{"compound": "AlN (aluminum nitride)", "system": "v(N)–Sc(Al), charge -2, spin 1/2, about C1 symmetry, nucleus: N with 4 Al at 1.85 to 1.98 Å, 3.55 Å from the atom with the most spin", "method": "PBEsol on HSE06 geometries", "¹⁴N isotropic hyperfine coupling constant [MHz]": 22.2, "¹⁴N dipolar HFCC A_dip (A∥ = A_iso + 2A_dip) [MHz]": 2.04, "¹⁴N nuclear quadrupole coupling constant [MHz]": -0.28, "site spin magnetisation (Voronoi-cell integration) [electrons]": 0.049}